formula & space group & system & functional & remark & result \\
\hline
ordered Hg$_{0.5}$Zn$_{0.5}$SnSb$_2$ & I$\bar{4}$ & - & r2SCAN+SOC & - & computed HOMO-LUMO energy gap ΔE$_{HL}$ 0.000 eV \\
Ba2Ir3O9 & I23 & F substituting for O (site 1 of 2), 1 in 18 & optPBE-vdW & doubtful: it includes the strain energy of another functional's geometry & substitutional energy -1.13 eV \\
InB$_4$P$_5$ & Cm & neutral P vacancy defect ($\mathrm{Vac_{P}}$) (next to 3 B), calculated in a cell of 30 atoms & r2SCAN & - & average DOS within approximately ±0.4 eV of the Fermi level 0.111 states/eV per atom \\
SrAl$_2$Te$_4$ (strontium aluminum telluride) & - & (100) slab, about 12 Å thick, orientation given in the ordered crystal's axes, with sulfur in place of the outermost tellurium & WC & - & E$_{vac}$ − E$_{VBM}$ 5.21 eV \\
SrZn2InGa & I4mm & - & SOGGA & - & average DOS within approximately ±0.4 eV of the Fermi level 0.365 states/eV per atom \\
Ti$_2$FeCoSb$_2$ (titanium iron cobalt antimonide) & I$\bar{4}$2d & (110) facet, 8.3 Å thick film & PBEsol & - & magnetization M 0.16 μB per atom \\
NbMo$_3$Se$_6$Te$_2$ & P1 & As substituting for Te ($\mathrm{As_{Te}}$) (next to 1 Mo and 2 Nb), 1 of 4 replaced & rVV10 & doubtful: it relaxed to a cell whose proportions differ from the given one's by over 8% & average DOS within approximately ±0.4 eV of the Fermi level 0.378 states/eV per atom \\
Ag2SnSiTe4 & Fmm2 & neutral Ag vacancy, 32-atom cell & HSE06 & - & computed width of the largest electronic gap close to E$_F$ 0.662 eV; computed HOMO-LUMO energy gap ΔE$_{HL}$ 0.000 eV \\
MnNi$_4$Ge (manganese nickel germanide) & C2/m & (100) facet, 15.0 Å thick film & HSEsol & - & magnetization M 1.04 μB per atom \\
Cu2PSe4 & I-42m & (101) surface, 4.8 Å film & r2SCAN & - & computed band-gap energy 0.00 eV \\
CuAl2-type Ta2Ni & I4/mcm & Mg substituting for Ta, 1 in 16 & optPBE-vdW & doubtful: it includes the strain energy of another functional's geometry & substitutional energy 0.96 eV \\
digallium pentatelluride (Ga$_2$Te$_5$) & Cmc2$_1$ & nanosheet, 2 layers thick & rVV10 & doubtful & EA 4.29 eV \\
Rh$_5$CuAl$_6$ intermetallic & Immm & - & HSE06 & - & computed band-gap energy 0.00 eV \\
ordered Cd$_{0.4}$Hg$_{0.4}$Zn$_{0.2}$Te & I$\bar{4}$m2 & (100) facet, 4.5 Å thick film & BEEF-vdW & doubtful: it includes the strain energy of another functional's geometry & specific surface energy 0.17 J m⁻² \\
Ta$_2$SnO$_6$ (tantalum tin oxide) & C2/m & - & AM05 & - & computed band-gap energy 2.33 eV \\
VNi intermetallic & P4/mmm & (110) facet, 5.3 Å thick film & HSE06 & doubtful: it includes the strain energy of another functional's geometry & specific surface energy 2.84 J m⁻² \\